Computed values

crystal & system & theory & remark & average distance from Sn to its nearest neighbors [Å] & displacement of the Sn atom from its ideal lattice site [Å] & total moment μ_tot per dopant [μB] & average nearest-neighbor distance of the replaced atom in the undoped crystal [Å] \\
\hline
2H-MoTe2:Sn (P63/mmc, [Sn] = 5.4×10²⁰ cm⁻³, 4.17% of Mo sites) & bulk layered host, neutral dopant superlattice, pristine r2SCAN+rVV10 lattice constants, dopant site symmetry -6m2 & r2SCAN+rVV10 & not checked against measurements & 2.896 & 0.00 & 2 & 2.722 \\